Simulation summary

Experiment gives SrTe (Fm-3m) a = 6.66 Å (cF8) and a density of 4.83 g/cm³ (rock-salt).
Q: What does r2SCAN give for rock-salt strontium telluride?
A: The lattice constant a is 6.711 Å, the density is 4.729 g/cm³, the mean distance to the nearest neighbour is 3.356 Å and the shortest distance from Sr to another atom is 3.356 Å.

Q: What does r2SCAN give for AlIn$_{5}$P$_{6}$ [Pmm2] (remark: without LO-TO splitting)?
A: The highest zone-center phonon frequency is 416 cm⁻¹.

Q: What does MACE-MPA-0 (machine-learned potential) give for K$_{2}$TeSe$_{3}$ [Cc]?
A: The bulk modulus is 10 GPa.

Task: estimate the GW (G₀W₀@HSE06) result for Zn4SSeTe2 [P-42m].
Answer: calculated smallest direct gap 2.273 eV

Task: estimate the PBEsol result for PtTi$_{3}$ [Pm-3n] (+2% biaxial strain in the (111) plane, other dimensions held).
Answer: density of states within about 0.2 eV of the Fermi level 1.278 states/eV per atom, energy relative to the unstrained cell 13.90 meV/atom and mean in-plane stress, positive in tension 6.836 GPa

Task: estimate the LDA result for SnAu$_{4}$Ge$_{3}$As$_{4}$ [P1] (remark: doubtful: it includes the strain energy of another functional's geometry).
Answer: formation energy -0.1 eV per atom

Q: What does N12 give for CrTiSe$_{2}$ [P-31m] (remark: doubtful)?
A: The formation energy is -0.6 eV per atom.

Task: estimate the r²SCAN+D3(BJ)-ATM result for Cs$_{2}$O$_{8}$IBr [I-4m2].
Answer: lowest optical phonon at the zone centre (negative if imaginary) -44.89 cm⁻¹, mean electronic relative permittivity 2.492, long-wavelength refractive index (mean over directions) 1.579 and birefringence (extraordinary less ordinary index) -0.008

Q: What does PBEsol give for MgPbSeTe [R3m]?
A: The formation energy is -0.7 eV per atom.

Q: What does r2SCAN give for La3Zn2Sn [P4/mmm] (on the lattice of La3Zn2Al)?
A: The mean distance to the nearest neighbour is 3.234 Å and the mean distance from the Sn site to its 8 nearest neighbours is 3.380 Å.

Task: estimate the MS1 result for Na$_{2}$CsBN$_{2}$ [I4/mmm].
Answer: hole mass (harmonic mean over directions) 2.869 m_e

Task: estimate the PBEsol+DMFT result for C15 Co$_{2}$Ti [Fd-3m] (+1% biaxial strain in the (110) plane).
Answer: calculated band gap 0.0 eV

Task: estimate the r2SCAN result for Al$_{3}$InSc$_{2}$As$_{6}$ [Pm].
Answer: volume 20 Å³ per atom

Q: What does PBEsol give for CuSrBaAs$_{2}$ [Cmc2$_{1}$] (+4.5% shear strain between [001] and [010])?
A: The lowest optical phonon at the zone centre (negative if imaginary) is 50.21 cm⁻¹.

Task: estimate the M06-2X result for Cs2Sn2Cl5I [Amm2] (+2% biaxial strain in the (001) plane).
Answer: calculated smallest direct gap 4.356 eV

Task: estimate the PBEsol0+SOC result for Sc$_{3}$LaO$_{6}$ [R-3] (on the lattice of YSc3O6).
Answer: calculated band gap 6.5 eV

Task: estimate the PET-OMAD-S (machine-learned potential) result for CdZn4Al2 [C2/m].
Answer: lowest optical phonon at the zone centre (negative if imaginary) 20.01 cm⁻¹

Task: estimate the PBEsol result for pyrite-type magnesium peroxide (-3% uniaxial strain along [001]).
Answer: energy relative to the unstrained cell 6.183 meV/atom and uniaxial stress, positive in tension -7.078 GPa

Q: What does SCAN+rVV10 give for Cs3Li3P2 [R-3m]?
A: The mean electron effective mass is 0.25 electron masses.

Task: estimate the PET-OMAD-S (machine-learned potential) result for PbCs$_{2}$Br$_{2}$ClI [I4mm] (remark: doubtful: the cell and its end members may not have kept one structure).
Answer: energy of mixing from Cs2PbBr3I and Cs2PbCl3I in the I4mm structure 11.59 meV/atom

Q: What does HSE06 give for InMg$_{3}$Ba$_{2}$ [R-3m]?
A: The volume is 33 Å³ per atom.

Task: estimate the HISS result for Na2AgTlCl6 [R3].
Answer: volume 25 Å³ per atom

Task: estimate the HSE06 result for SrMgAu2Sn2 [P-3m1].
Answer: formation energy -0.5 eV per atom

Q: What does r2SCAN give for SnRhBaGe$_{2}$ [I4mm] (on the lattice of BaNiSnGe2)?
A: The density of states within about 0.2 eV of the Fermi level is 0.337 states/eV per atom, the Drude plasma energy (mean over directions) is 4.186 eV, the Drude plasma energy (in the basal plane) is 4.055 eV, the Drude plasma energy (along c) is 4.437 eV, the resistivity times mean free path, ρλ (mean over directions) is 19.53 10⁻¹⁶ Ω m² and the resistivity times mean free path, ρλ (in the basal plane) is 21.12 10⁻¹⁶ Ω m².